Computed values

SrPdIn2 [Cmcm] was studied in r²SCAN, where its root mean square Fermi velocity equals 6.48 10⁵ m/s, its Drude plasma frequency for E ∥ a equals 4.23 eV, its unscreened plasma frequency along b equals 3.84 eV and its ωp (E ∥ c) equals 4.74 eV.

Within G0W0@r2SCAN, monoclinic AlNbO4 (start: r²SCAN) is found to have a minimum over k of Ec(k) − Ev(k) in r2SCAN-based G0W0 of 6.22 eV and a difference between the direct and fundamental band gaps (G0W0 from r2SCAN) of 0.22 eV.

Within HSE06, NdBiO3 [R3c] (remark: 4f levels left out) is found to have a theoretical direct gap Eg^dir of 4.48 eV and a theoretical Eg^SOC of 3.84 eV.

Within PBEsol, Ti2S [Pnnm] is found to have a net magnetic moment μ of 0.0 μB per atom.

SiTeS [P2_1/c] was studied in r2SCAN's bands fitted to HSE06's (with spin-orbit coupling), where its E_CBM − E_VBM of the bands used (HSE06+SOC) equals 2.63 eV.

CaAg2SiSe4 [I222] was studied in r2SCANh, where its theoretical direct gap Eg^dir equals 1.55 eV, its theoretical Eg^SOC equals 1.02 eV, its ρ equals 5.08 g cm⁻³ and its energy above the convex hull of competing phases equals 40 meV/atom.

Cs2Rb2O [Pbam] was studied in rev-vdW-DF2, where its ΔEf equals -0.7 eV atom⁻¹.

Pd4GaSn [Pnma] was studied in r2SCAN, from the Fermi surface, where its average Drude plasma frequency equals 4.89 eV.

LaCuGaGe [Cmcm] was studied in r²SCAN, where its r2SCAN square-wire resistivity ρ (w = 8 nm, T = 300 K, any SOC correction included) equals 43.0 micro-ohm cm, its τ_Drude (300 K, r2SCAN, SOC-corrected where applicable) equals 8.8 fs, its phonon-limited resistivity at 77 K from the Ziman formula (r2SCAN, including any spin-orbit correction) equals 5.42 micro-ohm cm, its plasma frequency (r2SCAN, with any SOC correction) equals 4.35 eV, its d ln ρe-ph/dT at T = 300 K (r2SCAN, SOC-corrected where applicable) equals 0.352 % per K and its ρ_max/ρ_min over directions (r2SCAN, SOC-corrected where applicable) equals 1.76.

Within r²SCAN, PbGe(BO3)2 [R-3] is found to have a G of 61 GPa and an E of 159 GPa.

Within r2SCAN+rVV10, MgCdSn2P4 [I-4] is found to have an atomic volume of 25 Å³ per atom.

Within HSE06, Bi4Te5Se [C2/m] is found to have a theoretical direct gap Eg^dir of 0.37 eV.

Within HSE06, kesterite Cu2BeSnS4 is found to have a ΔEf of -0.6 eV atom⁻¹.

The (110) surface of TaNb3V4O20 [Pm] was studied in r²SCAN, where its surface energy γ equals 0.7 J m-2.

AgZn2InS4 [Pmn2_1] was studied in HSE06, where its theoretical energy gap equals 2.3 eV. Measurements on Ag0.5In0.5ZnS2 (alloy) find an optical gap of 1.95 eV (solid solution of ZnS and AgInS2).

The (103) surface of YNb2Al4 [I4/mmm] was studied in r²SCAN, where its electron work function equals 3.7 eV.